DFT results

PtPd2Al in I4/mcm, (101) surface, 11.1 Å film by DFT (PBEsol) => work function Φ 5.0 eV
WRh₃ in P6₃/mmc, hexagonal, (10-10) slab, 9.4 Å slab by r2SCAN+SOC => electronic density of states near the Fermi level (within about 0.2 eV) 0.939 states/eV per atom
AlGa₃Si₂O₁₀ in Cm, monoclinic by r2SCAN meta-GGA => volume per atom 10 Å³ per atom
MoNiAs in P-62m, hexagonal, (10-10) slab, 15.5 Å slab by DFT (PBEsol) => electronic density of states near the Fermi level (within about 0.2 eV) 0.742 states/eV per atom
La₂CoRh₃Pt₆ in C2/m, monoclinic by r2SCAN meta-GGA (remark: not the ground state) => electronic density of states near the Fermi level (within about 0.4 eV) 0.746 states/eV per atom, near-EF spin polarization -6.53 %, Hill-averaged shear modulus GH 65.03 GPa, Young's modulus (Voigt–Reuss–Hill average) 173.7 GPa, maximum atom-resolved spin moment 2.026 Bohr magnetons, energy of mixing ΔE_mix (reference states: LaRh₂Pt₃ and LaCo₂Pt₃, both in space group Cmmm) 8.585 meV/atom
LaRh₂B₂N in I4/mmm, tetragonal, (100) slab, 7.7 Å slab by DFT (PBEsol) => γ_surf 2.1 J/m2
Ca₄Cu in Pm-3m, cubic by DFT (PBEsol) (remark: doubtful) => electronic density of states near the Fermi level (within about 0.4 eV) 1.053 states/eV per atom
Y₂Cu₂O₅ in C2/m, monoclinic, (100) slab, 17.2 Å slab by MACE-MPA-0 (machine-learned potential) => γ_surf 0.6 J/m2